Simulation summary

amorphous In-Ga-Zn oxide (In:Ga:Zn = 1:1:2), O atom (bonded to 2 In, 1 Ga and 1 Zn; 3.28 Å from the defect) at interstitial H (charge -1; as H on metal; nearest metals Zn at 1.7 Å, In at 1.9 Å, Zn at 3.2 Å, Ga at 3.3 Å and Ga at 3.3 Å) | r²SCAN (remark: not checked against measurements; a learned potential made the glass; usually not the lowest form at this charge; without the cell's charged background, about 0.2 eV higher per unit of positive charge; with the core hole its sign may differ) | initial-state O 1s core-level binding energy shift relative to the O average in the defect-free film 0.25 eV | initial-state oxygen 1s core-electron binding energy minus that of the same atom without the defect -0.01 eV
beta-trisilicon tetranitride, sulfur dopant on a nitrogen site (S_N), N site with Si coordination number 3 and average bond distance 1.74 Å, supercell moment 0 μB for charge -1, 1 μB for charge -2, metastable atomic arrangement for charge -1 | HISS (remark: it has rearranged away from the named sites; one charge is never the lowest (negative U)) | ΔQ in the one-dimensional configuration coordinate diagram (-1/-2) 3.76 amu^½ Å | maximum atomic displacement between charge states -1 and -2 0.50 Å
Pbcn Hf0.5Zr0.5O2 (100) slab in vacuum (6 cation layers), orientation given in the axes of a 4.9 × 5.7 × 5.2 Å cell, Hf planes alternating with Zr planes, both faces clean | r²SCAN+rVV10 (remark: not checked against measurements) | surface stress σs parallel to the 5.21 Å side of the cell (+ tensile, − compressive) -3.61 N/m | surface stress ⊥ 5.21 Å cell edge (+ tensile, − compressive) -0.55 N/m | absolute off-diagonal component of the surface stress tensor, with one axis along the 5.21 Å cell edge 0.21 N/m
reaction with liquid water that breaks the Zr–N bond in a Zr(OH)3-NH2 cluster representing the oxidized surface of zirconium nitride, hydrolysis in pure H₂O, 3 explicit waters in addition to the reactants | PBE0-D3(BJ)/SMD//B3LYP-D4 (remark: this method missed its lab check; the metal has fewer neighbors than in many solids, so may react far more easily than its film; the metal may hold too few waters; ωB97M-V's barriers on metals are below measured ones) | Gibbs energy of activation at 25 °C taken as the largest increase from the reactants or any preceding minimum 43.2 kJ mol⁻¹ | log10 of the Eyring rate constant per bond (s⁻¹) in pure water at 25 °C 5.2
H interstitial in low-density amorphous InGaZnO4 (4.75 g/cm³), number of atoms: 168, sample index: 3 | HISS (remark: a learned potential made the glass; not checked against measurements) | charge transition level ε(+1/-1) below the CBM using the lowest-energy site of each charge state (-1 state restricted to the hydride) -0.34 eV | depth of the thermodynamic transition level ε(+1/-1) below the CBM, using the most stable site for each charge -0.27 eV
amorphous TiO2 with 4.1 OH per nm², reaction [C5H5N]H* + HfCl4 → [C5H5N]HfCl3* + HCl at a full inhibitor layer of pyridine (bound by pyridine + H* → C5H6N*; 1.4 per nm²), less one molecule per cell,, 1.46 nm² cell, gas at 10 Pa | transition-state theory on r²SCAN+rVV10 (remark: not checked against measurements; one patch of a glass that a learned potential made; with estimated vibrations) | log10 of the forward prefactor in s⁻¹ at 250 °C, with the adsorbed state as the initial state 13.1 | log10 k_fwd (k_fwd in s⁻¹, adsorbed reactant) at 250 °C -14.7
B2 CdCa (Pm-3m), r2SCAN-relaxed structure | LAK | average Fermi velocity 9.32 ×10⁵ m/s
Ir(CH2CHCH2)2* → Ir(CH2CHCH2)(CH2CHCH)* + H* on Al/Ir-terminated IrAl(110) | r²SCAN+rVV10//rev-vdW-DF2 (remark: this method puts whole depositions too far uphill; a bond is so stretched that an adsorbate may be little more than its pieces) | reaction energy with each species adsorbed separately -1.01 eV
dried amorphous SiO2, with strained, exposed Si and 1.4 free OH per nm², reaction [C6H5N]H* + HfCl4 → [C6H5N]HfCl3* + HCl at a full inhibitor layer of aniline (bound by aniline → C6H6N* + H*; 1.4 per nm²), 1.45 nm² cell, gas at 10 Pa | transition-state theory on HSE06-D3(BJ)//r²SCAN+rVV10 (remark: not checked against measurements; from a constrained structure, not a true saddle; one patch of a glass that a learned potential made; the slab has a lower form; with estimated vibrations) | log10 of the site-normalized net reaction rate in s⁻¹ at 150 °C, with competing channels neglected -6.2 | log10 of the site-normalized net reaction rate in s⁻¹ at 250 °C, with competing channels neglected -3.8 | log10 of the site-normalized net reaction rate in s⁻¹ at 350 °C, with competing channels neglected -3.3
CH3C(CH)OH* → CH3C(CH)O* + H* on Ni/Si-terminated NiSi(111) | harmonic transition-state theory on optB88-vdW//rev-vdW-DF2 (remark: the same calculation in rev-vdW-DF2 missed its lab check on barriers) | log10 k_fwd (s⁻¹) at 200 °C 7.1 | log10 k_fwd (s⁻¹) at 300 °C 8.1 | log10 k_fwd (s⁻¹) at 400 °C 8.8 | log10 of the reverse rate coefficient in s⁻¹ per surface site at 300 °C, for unit coverages of the reacting species -4.4
diamond-cubic germanium (Fd-3m), oxygen interstitial (O_i), at the measured lattice, charge 0, C1 but nearly C2 symmetry | HSE06 | average O–Ge bond length (2 bonds of the defect O, 64-site supercell, single k-point) 1.763 Å
zinc-blende SiC (3C, F-43m) containing 4.5×10²⁰ As atoms/cm³ in place of 0.926% of the C atoms, periodically doped with neutral impurities, r2SCAN cell parameters from before doping, excluding SOC | TASK on r²SCAN geometries (remark: not checked against measurements) | M_rms·V_cell for dopant scattering of electrons (q = 1.44 Å⁻¹, states 0.00 eV from Ec) 120 eV Å³
clean (111) facet of Cu, reaction HfCp(NMe2)3 → Hf(C5H5)(NMe2)2* + NMe2* (HfCp(NMe2)3 = (cyclopentadienyl)tris(dimethylamido)hafnium) at a full inhibitor layer of butyl(dimethylamino)dimethylsilane (bound by SiMe2(nBu)(NMe2) → SiC8H20N* + ½ H2; 1.3 per nm²), less one molecule per cell,, surface cell area 1.48 nm² | r²SCAN+rVV10 (remark: the inhibitors move aside, over an unknown barrier) | Bader partial charge on the reacting Hf atom in the transition-state structure 2.20 e | Bader partial charge on the reacting N atom in the transition-state structure -1.10 e
Ir(SiH3)(CO)2⁻ + CO channel of dissociative attachment to Ir(SiH3)(CO)3 in the gas phase | ωB97M-V//ωB97X-D3(BJ) (remark: not checked against measurements) | thermochemical threshold Eth(0 K) -0.10 eV
gas-phase reaction BiMe2Br → BiMe2 + Br | ωB97M(2)//PBE0-D3(BJ) (remark: not checked against measurements) | bond-breaking enthalpy at 298 K 279.5 kJ mol⁻¹
gaseous SiF3(dmp), name: (3-dimethylaminopropyl)trifluorosilane | r²SCAN-D4//ωB97X-D3(BJ) (remark: not checked against measurements) | vertical ionization potential 9.41 eV | AIE (cation rearranges) 7.62 eV